Simulation summary

HSE06 run on CsRbAg6Te2S2 (space group Cm) finished: G_VRH = 4.68 GPa, Young's modulus (Voigt–Reuss–Hill average) = 12.02 GPa, ΔH_mix relative to CsRbAg₆Te₄ (C2/m) and CsRbAg₆S₄ (C2/m) = 6.989 meV/atom, Poisson's ratio (Voigt–Reuss–Hill average) = 0.283, longitudinal sound speed in the polycrystalline material = 1.849 km s⁻¹, vt (polycrystal) = 1.017 km s⁻¹
PET-OMAD-S (machine-learned potential) run on Cu₂La₃Zn (space group P4/mmm, No. 123) finished: G_VRH = 12.55 GPa, Young's modulus (Voigt–Reuss–Hill average) = 35.13 GPa, C11 = 65.65 GPa, C12 = 54.20 GPa, C13 = 54.64 GPa, C33 = 66.42 GPa
PET-OMAD-S (machine-learned potential) run on AgAlSc (space group P6̄2c, No. 190) (remark: doubtful) finished: G_VRH = 36.67 GPa, Young's modulus (Voigt–Reuss–Hill average) = 96.64 GPa, C11 = 153.4 GPa, C12 = 53.13 GPa, C13 = 81.59 GPa, C33 = 85.49 GPa
HSE06 run on ordered Ga₀.₅Al₀.₂₅In₀.₂₅P₀.₇₅As₀.₂₅ (space group Cm, No. 8) finished: G_VRH = 46.89 GPa, Young's modulus (Voigt–Reuss–Hill average) = 117.4 GPa, ΔH_mix relative to Ga₂Al₂P₃As (Cmm2) and Ga₂In₂P₃As (Cmm2) = 5.972 meV/atom, Poisson's ratio (Voigt–Reuss–Hill average) = 0.252, empirical Vickers hardness estimate = 7.080 GPa, longitudinal sound speed in the polycrystalline material = 5.807 km s⁻¹
PET-OMat-S (machine-learned potential) run on Cu₅Pd₂ (space group C2/m, No. 12) finished: G_VRH = 48.98 GPa, Young's modulus (Voigt–Reuss–Hill average) = 132.8 GPa, maximum phonon frequency at Γ (simulation cell) = 221.7 cm-1, Poisson's ratio (Voigt–Reuss–Hill average) = 0.355, longitudinal sound speed in the polycrystalline material = 4.729 km s⁻¹, vt (polycrystal) = 2.240 km s⁻¹
EAM (force field) run on L10 AuCu (space group P4/mmm, No. 123) finished: G_VRH = 33.52 GPa, Young's modulus (Voigt–Reuss–Hill average) = 92.21 GPa, C11 = 193.2 GPa, C12 = 93.80 GPa, C13 = 116.1 GPa, C33 = 118.5 GPa [measured: AuCu (fcc, Fm-3m): Young's modulus = 102.97 GPa (polycrystal)]
PET-OMat-S (machine-learned potential) run on Co4Al3Ga5 (space group P-43m) finished: G_VRH = 36.47 GPa, Young's modulus (Voigt–Reuss–Hill average) = 98.78 GPa, maximum phonon frequency at Γ (simulation cell) = 288.3 cm-1, ΔH_mix relative to CoAl₂ (Fm3̄m) and CoGa₂ (Fm3̄m) = -9.351 meV/atom, Poisson's ratio (Voigt–Reuss–Hill average) = 0.354, longitudinal sound speed in the polycrystalline material = 5.155 km s⁻¹
PET-OMat-S (machine-learned potential) run on Mn₅Ta₄W (space group P4/mmm, No. 123) finished: G_VRH = 106.0 GPa, Young's modulus (Voigt–Reuss–Hill average) = 276.1 GPa, C11 = 413.3 GPa, C12 = 143.8 GPa, C13 = 140.9 GPa, C33 = 417.4 GPa
PET-OMat-S+D3(BJ) (machine-learned potential) run on YHBrI (space group R3m) finished: G_VRH = 17.91 GPa, Young's modulus (Voigt–Reuss–Hill average) = 44.93 GPa, C11 = 97.93 GPa, C12 = 22.03 GPa, C13 = 5.76 GPa, C33 = 41.38 GPa
HSE06 run on AsBrClPSr₄ (space group P2/m, No. 10) finished: G_VRH = 18.59 GPa, Young's modulus (Voigt–Reuss–Hill average) = 46.40 GPa, ΔH_mix relative to Sr₄P₂ClBr (P2/m) and Sr₄As₂ClBr (P2/m) = -0.293 meV/atom, Poisson's ratio (Voigt–Reuss–Hill average) = 0.248, longitudinal sound speed in the polycrystalline material = 3.858 km s⁻¹, vt (polycrystal) = 2.234 km s⁻¹
PET-MAD-S 1.6 (machine-learned potential) run on N₅Nb₂V₂ (space group Cm, No. 8) finished: G_VRH = 135.0 GPa, Young's modulus (Voigt–Reuss–Hill average) = 337.3 GPa, maximum phonon frequency at Γ (simulation cell) = 694.9 cm-1, ΔH_mix relative to Nb₄N₅ (I4/m) and V₄N₅ (I4/m) = 25.76 meV/atom, Poisson's ratio (Voigt–Reuss–Hill average) = 0.249, longitudinal sound speed in the polycrystalline material = 7.946 km s⁻¹
SevenNet-0 (machine-learned potential) run on BeCu₂I₄ (space group I4̄2m, No. 121) finished: G_VRH = 10.04 GPa, Young's modulus (Voigt–Reuss–Hill average) = 25.89 GPa, C11 = 28.50 GPa, C12 = 12.57 GPa, C13 = 18.57 GPa, C33 = 31.02 GPa